Simulation summary

Task: estimate the r2SCAN result for cubic Cu₆InO₈ (space group Fm3̄m).
Answer: dip position in the reflection spectrum 620 nm and reflectance R(λ_dip) 15 %

Task: estimate the r2SCAN result for Sc3IrZn (space group Cmcm).
Answer: dip position in the reflection spectrum 420 nm and reflectance R(λ_dip) 34 %